Computed values

Compound	Case	Theory	Remark	Result
InGaZnO4 quenched into the amorphous state at 3 K ps⁻¹	Zn atom (bonded to 4 O; 3.26 Å from the defect) at an O vacancy (charge 0; the missing O was bonded to 2 In, 1 Ga and 1 Zn; nearest metals Ga at 1.5 Å, Zn at 1.8 Å, In at 2.0 Å, In at 2.5 Å and Zn at 3.3 Å)	LAK on r²SCAN geometries	such values missed their lab check; a learned potential made the glass	⁶⁷Zn NQCC (C_Q) 14.5 MHz
amorphous SiO2 with 4.1 OH/nm²	band of the umbrella of CH3 bonded to O (mixed with the scissor of CH2 bonded to two C; 3 modes per cell) at the reacting site after the step O-H* + Si(nPr)(OMe)3 → O-Si(nPr)(OMe)2* + MeOH, computational cell 1.5 nm² in area	r²SCAN+rVV10	such values missed their lab check in r2SCAN+rVV10; one small patch, and a learned potential made the glass; the product may have lower forms	position of the band's lowest-lying mode in the harmonic approximation 1473 cm⁻¹; highest harmonic frequency in the band 1478 cm⁻¹
gas-phase dissociative ionization e⁻ + Ti(OMe)4 → Ti(OMe)3⁺ + OCH3 + 2 e⁻	-	ωB97M-V//ωB97X-D3(BJ)	not checked against measurements	thermodynamic threshold energy at 0 K 10.58 eV
a free-standing (001) film of 12 cation layers cut from polar orthorhombic (Pca21) HfO2	polar axis c, with 1 × (F⁻ added on the positive face and O replaced by F on the negative face) per 26 Å² cell	r²SCAN+rVV10	not checked against measurements	mean cation–F bond length for 2-coordinate F on the negatively polarized surface 2.13 Å; ⟨q_Bader⟩ of F bound to 2 cations at the P− face -0.76 e; mean cation–O bond length for 2-coordinate O on the negatively polarized surface 1.98 Å; ⟨q_Bader⟩ of O bound to 2 cations at the P− face -1.21 e; mean cation–O bond length for 3-coordinate O on the negatively polarized surface 2.16 Å; ⟨q_Bader⟩ of O bound to 3 cations at the P− face -1.35 e